* C6H22F4N2Sn (space group P-1): LDA (remark: doubtful: it includes the strain energy of another functional's geometry) energy of formation -0.69 eV/atom
* MnGa2S4 (space group P-3m1): rVV10 (remark: not the ground state) energy of formation -0.74 eV/atom
* SnZn2F6 (space group P-62m): PBEsol energy of formation -2.19 eV/atom
* AgAl3As2Se2 (space group P-4m2, #115): r²SCAN energy of formation -0.67 eV/atom